[SevenNet-0+D3(BJ) (machine-learned potential)] monoclinic As4 C2 O4 Se3 in C2/c, #15: energy of formation = -0.2 eV/atom
[r2SCAN+D3(BJ)] cubic neon (Ne) in Im-3m, #229 (remark: doubtful: two programs disagree under rVV10): volume = 18 Å³/atom
[r²SCAN] tetragonal In1 Pd2 Ti1 in P4/mmm, #123: bulk modulus = 141 GPa
[GW (G0W0@r2SCAN)] tetragonal Br5 In2 K3 in I4/mmm, #139, (100) biaxial strain, ε∥ = -3.6%, ε⊥ = 0: calculated smallest direct gap = 2.630 eV
[PBEsol] tetragonal Ge2 La1 Mn1 Ti1 in I-4m2, #119: volume = 19 Å³/atom
[MACE-MPA-0 (machine-learned potential)] Ti2NbSn in Cmcm: shear modulus (Hill average) = 58.76 GPa, Young's modulus (Hill average) = 153.5 GPa, Poisson's ratio (Hill average) = 0.306, longitudinal speed of sound in a polycrystal = 5.446 km/s, transverse speed of sound in a polycrystal = 2.878 km/s, elastic Debye temperature = 365.6 K
[MACE-MPA-0+D3(BJ) (machine-learned potential)] hexagonal Ga1 Se1 Te1 Tl1 in P-6m2, #187: energy of formation = -0.3 eV/atom
[SevenNet-l3i5 (machine-learned potential)] monoclinic Au6 In5 in C2/m, #12, -1.5% uniaxial deformation along [100] (remark: doubtful: it relaxed to a cell whose proportions differ from the given one's by over 8%): energy relative to the unstrained cell = 0.327 meV/atom, uniaxial stress, positive in tension = -0.292 GPa